Computed values

| Crystal | Symmetry | System | Method | Remark | Result |
|---|---|---|---|---|---|
| BiAlSr2O6 | #225 | at 3 GPa | DFT-r2SCAN | doubtful | hole eff. mass (directional harmonic avg.) 0.967 m_e |
| Al2Se3 | #146 | +2.25% biaxial strain in the (0001) plane, other dimensions held | DFT-r2SCAN | - | hole eff. mass (directional harmonic avg.) 1.465 m_e; elastic strain energy 8.092 meV atom⁻¹; average in-plane normal stress (+ tensile, − compressive) 2.208 GPa |
| Sc6GaN7 | C2/m | - | r²SCAN+rVV10 | - | hole eff. mass (directional harmonic avg.) 0.415 m_e |
| ordered SrZr0.5Ti0.5O3 | #225 | - | DFT-PBEsol | doubtful | hole eff. mass (directional harmonic avg.) 1.188 m_e |
| cubic HfO2 | #225 | - | DFT-PBEsol | - | hole eff. mass (directional harmonic avg.) 0.707 m_e |
| AlBNAs | #187 | - | rVV10 | - | hole eff. mass (directional harmonic avg.) 0.175 m_e |
| AlGa5P6 | #6 | +1.5% biaxial strain in the (001) plane | DFT-PBEsol | - | hole eff. mass (directional harmonic avg.) 0.225 m_e; elastic strain energy 5.118 meV atom⁻¹; average in-plane normal stress (+ tensile, − compressive) 2.776 GPa |
| ordered Sn0.5Si0.5O2 | #20 | - | PBE+D3(BJ) | - | hole eff. mass (directional harmonic avg.) 3.944 m_e |